Computed values

amorphous HfO2 with 6.7 OH/nm², reaction O-H* + Hf(NMe2)4 → O-Hf(NMe2)3* + HNMe2 (Hf(NMe2)4 = tetrakis(dimethylamido)hafnium) at a full inhibitor layer of 1,2-ethanedithiol (bound by ethanedithiol + OH* → C2H5S2* + H2O; 3.3 per nm²), less one molecule per cell,, 10 Pa gas pressure, 1.19 nm² cell by transition-state theory on r2SCAN+rVV10 (remark: not checked against measurements; from a constrained structure, not a true saddle; one patch of a glass that a learned potential made; with estimated vibrations) => decadic logarithm of the reaction probability per incident molecule at 250 °C 0.0